Calculated properties

## (001)-oriented monoclinic HfO<sub>2</sub> after surface hydroxylation (7.6 × 10¹⁴ OH/cm² in bridging sites), O atom (bonded to H and C, and to Hf of the surface; donating an H bond to O) of intact adsorbed iPrOH, coverage 0.95 per nm²
r2SCAN ΔSCF on r2SCAN+rVV10 geometries results
remark: not checked against measurements
O 1s XPS chemical shift vs. O bonded to H and C in gaseous propan-2-ol: -0.16 eV
initial-state part of the O 1s shift (relative to O bonded to H and C in gaseous iPrOH): 1.74 eV
final-state (screening) part of the O 1s shift (relative to O bonded to H and C in gaseous iPrOH): -1.90 eV

## 3C-carborundum, Ag<sub>Si</sub> defect, 3C polytype, charge -2, spin 1/2, about C3v symmetry, nucleus: C with 3 Si at 1.83 to 1.84 Å and 1 Ag at 2.16 Å, with the most spin
DD-PBE0 on HSE06 geometries results
carbon-13 contact hyperfine coupling: 43.2 MHz
dipolar ¹³C hyperfine coupling constant T (A∥ = a<sub>iso</sub> + 2T): 37.2 MHz
N↑ − N↓ in the atom's Voronoi cell: 0.387 electrons

## amorphous SiO<sub>2</sub> layer on beta-Ga<sub>2</sub>O<sub>3</sub>(001), mean line of the regular O atoms inside the β-Ga2O3 in a stack
PBEsol ΔSCF on HSE06 geometries results
remark: one small model of the interface
core-level O 1s binding energy (from the valence band maximum of β-Ga2O3, calibrated to one measured line): 529.08 eV

## the gas-phase silylation Mo(CH2CHCH2)Cp(CO)2 + SiH2Cl2 → Mo(SiHCl2)Cp(CO)2 + CH3CHCH2
ωB97M-V//ωB97X-D3(BJ) results
remark: not checked against measurements; an atom bridges the metal and another atom in the product
enthalpy of reaction at 298 K: -0.1 kJ mol⁻¹
ΔG of reaction at 100 °C and 1 bar: -9.2 kJ mol⁻¹
ΔG of reaction at 200 °C and 1 bar: -10.9 kJ mol⁻¹
ΔG of reaction at 300 °C and 1 bar: -12.6 kJ mol⁻¹
ΔG of reaction at 400 °C and 1 bar: -14.0 kJ mol⁻¹

## gaseous Ru(OH)3, name: trihydroxoruthenium
binary-encounter-Bethe (BEB) theory on Hartree-Fock orbitals with an ωB97M-V threshold results
remark: not checked against measurements
10 eV total electron ionisation (EI) cross-section: 0.0998 Å²
12 eV total electron ionisation (EI) cross-section: 0.316 Å²
15 eV total electron ionisation (EI) cross-section: 1.01 Å²

## reaction tmm* → CH2C(CH)CH2* + H* on Al-terminated Ni2Al3(10-11), tmm: trimethylenemethane
RPBE//rev-vdW-DF2 results
remark: not checked against measurements
ΔE<sub>rxn</sub> (species adsorbed separately): 0.40 eV

## CH<sub>2</sub>OH on EtCp-precovered Rh(111) (1.9 EtCp/nm²), 1.57 nm² cell
optB88-vdW//rev-vdW-DF2 results
remark: the same calculation in rev-vdW-DF2 missed its lab check on clean surfaces
formation energy relative to CH<sub>4</sub>(g), H<sub>2</sub>O(g) and H<sub>2</sub>(g): 0.96 eV

## bare β-Si3N4(0001), C atom (bonded to H and C, and to Si of the surface) of intact adsorbed dicobalt hexacarbonyl tert-butylacetylene, coverage 0.67 per nm²
PBEsol ΔSCF on r2SCAN+rVV10 geometries results
remark: its lab check passed, but had no case like this; the surface is metastable, as it has a lower form; partly dissociated, with a bond stretched by over 18%; at best metastable, as a reacted form is lower; a bond of the surface opens
C 1s core-level binding energy (CLBE, from the surface's pre-adsorption vacuum level, aligned to one measured peak): 288.03 eV